* Al3SbSe4 (P21/m): r2SCAN+rVV10 average volume per atom 26.8 Å^3/atom
* MnUF6 (P21/m): r2SCAN+U (remark: the magnetic order is undecided) net spin moment 0.00 Bohr magnetons per atom
* manganosite (MnO), start: HSE06: spin-polarised G0W0 from HSE06 E(lowest unoccupied d) − E_CBM (G₀W₀/HSE06) 2.02 eV
* CaYO2(NO2) (Cm): HSE06 calculated band-gap energy 3.95 eV
* Cs2LaGaBr6 (R-3): r2SCAN theoretical density 3.89 g/cm3, energy above the convex hull of competing phases 68 meV atom⁻¹, E_coh per atom 3.47 eV/atom
* RbNdTe2 (R-3m): PBE (remark: 4f moments left out) net spin moment 0.00 Bohr magnetons per atom
* Ni3PtB (Pm-3m): r2SCAN calculated band-gap energy 0.00 eV
* ilmenite-type NaMnCl3: PBE calculated band-gap energy 2.56 eV
* MgRhPb (Pnma): r2SCAN net spin moment 0.00 Bohr magnetons per atom
* U3Rh2HgZn3 (P-62m): r2SCAN theoretical density 12.15 g/cm3, energy above the convex hull of competing phases 20 meV atom⁻¹, E_coh per atom 3.92 eV/atom, electronic density of states at the Fermi level N(E_F) 0.81 per eV per atom
* Ir2Pt2B (P3m1): the learned potential PET-MAD, at its own relaxed structure and not DFT's V (MLIP-relaxed) 13.27 Å^3/atom, formation energy ΔE_f predicted by a machine-learned interatomic potential (MLIP) for its own relaxed structure -0.109 eV/atom, energy above the hull after geometry optimization with a machine-learning force field alone 56 meV atom⁻¹
* Re2CoRuOs4 (Amm2): r2SCAN bulk modulus B_0 394 GPa